1. Al₄GaInN₂P₄ in Cm: TPSS (remark: doubtful: it includes the strain energy of another functional's geometry) ΔE_mix vs. Imm2 InAl₂NP₂ and Imm2 GaAl₂NP₂ 0.571 meV atom⁻¹